{"compound": "FeAlGe", "space_group": "P4/nmm", "system": "+4.5% shear strain between [110] and [001]", "method": "PBEsol+DMFT", "calculated E_gap [eV]": 0.00}
{"compound": "Pd2PtTe3Se3", "space_group": "R3", "method": "r²SCAN", "calculated E_gap [eV]": 0.00}
{"compound": "CaGeCl4", "space_group": "C2/m", "method": "HSE", "calculated E_gap [eV]": 3.88}
{"compound": "Ta2HfMoP4", "space_group": "P3m1", "system": "on the lattice of Ta2NbMoP4", "method": "HSE", "calculated E_gap [eV]": 0.00}
{"compound": "InAl3As4", "space_group": "P3m1", "method": "SOGGA", "calculated E_gap [eV]": 1.01}
{"compound": "titanite-type CaSi2O5", "method": "HSE", "calculated E_gap [eV]": 6.96}
{"compound": "HfRh2Zn", "space_group": "Fm-3m", "method": "DFT-LDA", "calculated E_gap [eV]": 0.00}
{"compound": "Zr3NbAg2", "space_group": "P4/mmm", "system": "on the lattice of Zr3NbPd2", "method": "r²SCAN-L", "calculated E_gap [eV]": 0.00}
{"compound": "Ra4SrO5", "space_group": "I4/m", "system": "on the lattice of Ba4SrO5", "method": "AM05", "calculated E_gap [eV]": 1.78}
{"compound": "Mg3BN3 (magnesium boron nitride)", "space_group": "P4/mmm", "system": "at 10 GPa", "method": "GLLB-SC", "calculated E_gap [eV]": 1.68}
{"compound": "LaS2 (lanthanum disulfide)", "space_group": "C2/m", "method": "DD-RSH-CAM", "calculated E_gap [eV]": 3.02}
{"compound": "CaZn7O8", "space_group": "P3m1", "method": "vdW-DF3-opt2", "calculated E_gap [eV]": 1.02}
{"compound": "MoSiGe", "space_group": "P3212", "system": "at 9 GPa", "method": "HISS", "calculated E_gap [eV]": 0.62}
{"compound": "Ba2SnF8", "space_group": "C2/m", "method": "HSE", "calculated E_gap [eV]": 6.73}
{"compound": "La6MoO12", "space_group": "R-3", "method": "SCAN", "calculated E_gap [eV]": 2.96}
{"compound": "Sr2SI2", "space_group": "P-3m1", "method": "r²SCAN+D4", "calculated E_gap [eV]": 3.36}
{"compound": "BeCdSi2As4", "space_group": "I-4", "system": "-1.5% uniaxial strain along [001]", "method": "GGA-PBEsol", "calculated E_gap [eV]": 1.08}
{"compound": "Ta2RuRh", "space_group": "Fm-3m", "method": "HSE", "calculated E_gap [eV]": 0.00}
{"compound": "LaPbSbO6", "space_group": "P312", "system": "-1% biaxial strain in the (11-20) plane", "method": "SOGGA11", "calculated E_gap [eV]": 3.05}
{"compound": "ZnTe (zinc telluride)", "system": "-1.5% biaxial strain in the (001) plane", "method": "mBEEF", "calculated E_gap [eV]": 1.67, "experiment": "unstrained ZnTe (F-43m): band gap = 2.3 eV (bulk)"}
{"compound": "Lu2MoO6", "space_group": "I-42m", "method": "rev-vdW-DF2+U", "calculated E_gap [eV]": 3.42}
{"compound": "ZrTiS6", "space_group": "Pm", "system": "+1.8% shear strain between [010] and [001]", "method": "DD-RSH-CAM", "calculated E_gap [eV]": 1.65}
{"compound": "Sn2ZrS2Se4", "space_group": "P-3m1", "method": "HLE16", "calculated E_gap [eV]": 0.95}
{"compound": "Sc4BiSb3", "space_group": "Cmmm", "method": "mBEEF", "calculated E_gap [eV]": 0.00}
{"compound": "YbNi2Si2", "space_group": "I4/mmm", "method": "N12", "remark": "4f levels left out", "calculated E_gap [eV]": 0.00}
{"compound": "4H-ZnS", "space_group": "P63mc", "system": "-2.4% uniaxial strain along [11-20]", "method": "GLLB-SC", "calculated E_gap [eV]": 3.58, "experiment": "unstrained ZnS (4H, P63mc): band gap = 3.85 eV"}
{"compound": "tau-manganese aluminum", "space_group": "P4/mmm", "system": "-1% uniaxial strain along [100]", "method": "HISS", "calculated E_gap [eV]": 0.00}
{"compound": "HfSnO4", "space_group": "Cmmm", "method": "HSE", "calculated E_gap [eV]": 4.15}
{"compound": "W3MoS4Te4", "space_group": "P3m1", "system": "-3% biaxial strain in the (0001) plane", "method": "DFT-LDA", "calculated E_gap [eV]": 0.00}
{"compound": "ScZrCu6", "space_group": "P4/mmm", "method": "HSE12", "calculated E_gap [eV]": 0.00}
{"compound": "Ga5As4Sb", "space_group": "I-4m2", "system": "on the lattice of Al5As4Sb", "method": "DFT-LDA", "remark": "doubtful: the gap is so narrow that the bands may be crossed or inverted", "calculated E_gap [eV]": 0.05}
{"compound": "CdY2ScC", "space_group": "P4/mmm", "method": "HSE", "calculated E_gap [eV]": 0.00}